{"compound": "amorphous InGaZnO4", "system": "O atom (bonded to 4 In; 3.64 Å from the defect) at an O vacancy (charge +2; the missing O was bonded to 1 In, 1 Ga and 1 Zn; nearest metals In at 2.1 Å, Ga at 2.3 Å, Zn at 2.4 Å, In at 3.0 Å and In at 3.4 Å)", "method": "r²SCAN", "remark": "such values missed their lab check; a learned potential made the glass", "¹⁷O NMR quadrupolar coupling parameter C_Q [MHz]": -3.00, "quadrupolar asymmetry parameter η_Q": 0.77}